- MoAg6 (#225), uniaxial strain ε = -1.5% along [111]: WC net magnetization 0.57 μB/atom
- CoMnAs2 (#31), at a pressure of 12 GPa: GGA-PBEsol net magnetization 0.23 μB/atom
- Co4BiB3O10 (#8): PBE+U net magnetization 0.00 μB/atom
- Fe4Co3Pt (#123): RPBE net magnetization 2.12 μB/atom